Q: What does r2SCAN meta-GGA give for Hf5Fe4Pt in P4/mmm?
A: The G-modulus is 71.1 GPa, the Young modulus is 186 GPa, the Poisson's coefficient ν is 0.31, the mass per unit volume is 13.5 g/cc, the bulk modulus (K) is 160 GPa and the A^U is 0.25.

Q: What does r2SCAN meta-GGA give for intermetallic Hf₃Co₂Ir in P4/mmm, tetragonal?
A: The reflectance at a wavelength of 450 nm is 46 %, the reflectance at a wavelength of 550 nm is 42 %, the reflectance at a wavelength of 633 nm is 42 % and the reflectance at a wavelength of 650 nm is 42 %.

Q: What does r2SCAN + spin-orbit coupling give for LiAl(IO₃)₄ in P1̄, triclinic?
A: The magnitude of the valence-band spin splitting is 0.00 meV, the coefficient α of the SOC-induced valence-band spin splitting is 0.00 eV Å, the spin splitting of the conduction band is 0.00 meV and the spin-splitting strength α in the conduction band is 0.00 eV Å.

Q: What does r2SCAN shifted to the HSE06 gap give for KVO₂(HPO₄) in Pbca, orthorhombic?
A: The long-wavelength limit of the optical refractive index n∞ is 1.80, the electronic contribution to the dielectric constant is 3.23, the refractive index n (λ = 589 nm) is 1.85, the optical birefringence (λ → ∞) is 0.163, the refractive-index anisotropy at 589 nm is 0.196 and the Abbe coefficient is 21.

Q: What does r2SCAN meta-GGA give for La2Pd2Zn3 in C2/m?
A: The volume-specific absorption cross-section σ_abs/V of a small sphere in H₂O (400–700 nm) is 21 μm²/μm³ and the volume-specific absorption cross-section σ_abs/V of a small sphere in H₂O (700–1350 nm) is 4.8 μm²/μm³.

Task: estimate the r2SCAN meta-GGA result for K₄CuMg₃F₁₂ (potassium copper magnesium fluoride) in Im3̄m, cubic.
Answer: Js 0.046 T

Q: What does r2SCAN+rVV10 give for CsLiMnTe₂ (cesium lithium manganese telluride) in I4̄m2, tetragonal?
A: The net spin moment is 0.00 μ_B/atom.

Task: estimate the r2SCAN meta-GGA result for Ge₂As₂O₇ in P1̄, triclinic.
Answer: calculated Eg 4.28 eV

Task: estimate the r2SCAN meta-GGA result for intermetallic Mo₈Mn in I4/mmm, tetragonal (remark: metallic, and in good metals electrons carry most of the heat).
Answer: Pugh ratio (K/G) 2.17, longitudinal speed of sound 6.26 km s⁻¹, transverse sound velocity 3.35 km s⁻¹, average speed of sound 3.74 km s⁻¹, Debye characteristic temperature 447 K and κL,min 1.2 W m⁻¹ K⁻¹

Task: estimate the r2SCAN meta-GGA result for Y3Cu2In3 in P-62m.
Answer: wavelength of the reflectance dip 430 nm and dip reflectance 44 %

Q: What does GW (G0W0 from r2SCAN) give for GaAs (gallium arsenide)?
A: The calculated smallest direct band-gap energy Eg,dir is 1.45 eV, the quasiparticle weight at the valence band maximum is 0.78, the Z(CBM) is 0.79, the calculated Eg (with SOC) is 1.35 eV and the calculated direct gap Eg,dir with spin-orbit coupling included is 1.35 eV.
In the lab, it shows a band gap of 1.4 eV (300 K) and a band gap of 1.35 eV (cubic).

Q: What does r2SCAN+rVV10 give for Cs₂Ag₃Br₅ (cesium silver bromide) in C2/m, monoclinic?
A: The cell volume per atom is 31.6 A^3/atom.

Q: What does r2SCAN+rVV10 give for Sr₂InBiAs (strontium indium bismuth arsenide) in P2₁/m, monoclinic?
A: The avg. Bader vol. (Sr) is 21.1 Å^3, the avg. Bader vol. (In) is 27.5 Å^3, the avg. Bader vol. (Bi) is 44.4 Å^3 and the avg. Bader vol. (As) is 42.7 Å^3.

Task: estimate the r2SCAN meta-GGA result for intermetallic La₂Cu₂Sn in Cmmm, orthorhombic.
Answer: ε2^inter(0.5 eV) 70, ε2^inter(0.75 eV) 54, ε2^inter(1 eV) 34, ε2^inter(1.25 eV) 19, ε2^inter(1.5 eV) 15 and ε2^inter(2 eV) 16

Task: estimate the r2SCAN meta-GGA result for CuScSnSe₃ (copper scandium tin selenide) in Cmcm, orthorhombic.
Answer: me*[100] 0.47 m0, electron effective mass along b 0.55 m0 and c-axis electron effective mass 0.81 m0

Task: estimate the r2SCAN meta-GGA result for NaTiIO₆ in P3̄1c, trigonal.
Answer: DOS effective mass md* of the conduction band 1.6 m0, conduction band effective density of states Nc at 300 K 5.2e+19 per cm³, energy difference between the first and second conduction bands 0.00 eV, effective mass of holes 6.1 m0, valence band DOS mass 17 m0 and NV (300 K) 1.8e+21 per cm³

Q: What does r2SCAN+rVV10 shifted to the HSE06 gap give for Rb₂CaPaS₄ (rubidium calcium protactinium sulfide) in P2/m, monoclinic?
A: The long-wavelength limit of the optical refractive index n∞ is 2.06, the electronic contribution to the dielectric constant is 4.22, the refractive index n (λ = 589 nm) is 2.16, the optical birefringence (λ → ∞) is 0.097, the refractive-index anisotropy at 589 nm is 0.137 and the photon energy hν at the 1 per micron onset of direct absorption is 2.35 eV.

Task: estimate the r2SCAN+rVV10 result for CsYGeS3 in P21/m.
Answer: germanium electric field gradient (Vzz) -10.3 ×10²¹ V/m², EFG asymmetry parameter η at the Ge site 0.19, absolute value of the nuclear quadrupole coupling constant of germanium 48.8 MHz and max. NQR freq. (Ge) 8.12 MHz

Task: estimate the r2SCAN meta-GGA result for La2Mg4RuCu in Amm2.
Answer: calculated Eg 0.00 eV

Q: What does r2SCAN meta-GGA give for intermetallic Y₂Co₃Al in P6₃/mmc, hexagonal?
A: The unscreened Drude plasma energy is 2.59 eV, the minimum unscreened plasma energy over polarizations is 2.02 eV, the lowest plasmon energy is 14.95 eV, the −ε1/ε2 at 633 nm is 0.15, the solar-weighted absorptance of an optically thick sample is 40 % and the luminous transmittance of a 10 nm thick film is 23 %.

Task: estimate the r2SCAN+rVV10 result for Rb2ZrBr4F2 in C2/m.
Answer: hull distance 45 meV atom⁻¹, cohesion energy 4.17 eV atom⁻¹ and mass per unit volume 3.89 g/cc

Task: estimate the r2SCAN shifted to the HSE06 gap result for KNF₆ in R3̄m, rhombohedral.
Answer: photon energy hν at the 1 per micron onset of direct absorption 5.03 eV, calculated optical absorption onset relative to Eg 0.70 eV, photon energy hν at the 10 per micron onset of direct absorption 5.64 eV, direct optical absorption coefficient α at λ = 589 nm 0.00 per μm and ideal solar cell efficiency for a 0.5 μm thick absorber with direct absorption only 0.0 %

Task: estimate the r2SCAN+rVV10 result for Cs3KCl4 in Cmmm.
Answer: distance between the nearest potassium and chlorine atoms 3.23 Å and distance between the nearest cesium and chlorine atoms 3.39 Å

Q: What does r2SCAN+rVV10 give for Ba₂ScInTe₅ (barium scandium indium telluride) in Cmc2₁, orthorhombic?
A: The avg. Bader vol. (Ba) is 28.5 Å^3, the avg. Bader vol. (Sc) is 12.5 Å^3, the avg. Bader vol. (In) is 23.1 Å^3 and the avg. Bader vol. (Te) is 44.8 Å^3.